Calculated properties

According to r2SCAN, Pd2Au2Zn in #139 has a density of states within about 0.2 eV of the Fermi level of 0.244 states/eV per atom, a Drude plasma energy (mean over directions) of 6.842 eV, a Drude plasma energy (in the basal plane) of 6.898 eV, a Drude plasma energy (along c) of 6.728 eV, a resistivity times mean free path, ρλ (mean over directions) of 11.46 10⁻¹⁶ Ω m² and a resistivity times mean free path, ρλ (in the basal plane) of 11.30 10⁻¹⁶ Ω m².

According to TPSS, TaNbTi2C2 in P3m1 has a density of states within about 0.2 eV of the Fermi level of 0.944 states/eV per atom.

According to vdW-DF-C09, HfZrS3Te in Cm has a density of states within about 0.2 eV of the Fermi level of 0.099 states/eV per atom.

According to HSE06, Ag4Pt2GaGe in P-6m2 (on the lattice of Mg4Pt2GaGe) has a density of states within about 0.2 eV of the Fermi level of 0.336 states/eV per atom.

At the HSE06 level, NbPt2S2Se4 in P3m1 shows a density of states within about 0.2 eV of the Fermi level of 0.218 states/eV per atom.

According to HSE06, YIr2B2 in #70 has a density of states within about 0.2 eV of the Fermi level of 0.330 states/eV per atom.

At the HSE06 level, LaAl2B2 in P-3m1 shows a density of states within about 0.2 eV of the Fermi level of 0.407 states/eV per atom.

At the GAM level, IrO2 in #136 shows a density of states within about 0.2 eV of the Fermi level of 0.559 states/eV per atom.

According to vdW-DF3-opt1, ZrTiNb2N4 in #25 has a density of states within about 0.2 eV of the Fermi level of 0.376 states/eV per atom.

According to OFR2, L12 Ni3Sn in Pm-3m has a density of states within about 0.2 eV of the Fermi level of 0.685 states/eV per atom and a mean Fermi velocity of 1.477 10⁵ m/s.

According to mTASK, LuCuSi in #186 (+3% (0001) biaxial strain, out-of-plane dimension fixed) has a density of states within about 0.2 eV of the Fermi level of 0.117 states/eV per atom.

According to PBEsol, MoIr in #123 (at the lattice parameters of VIr) has a density of states within about 0.2 eV of the Fermi level of 0.445 states/eV per atom and a mean Fermi velocity of 8.073 10⁵ m/s.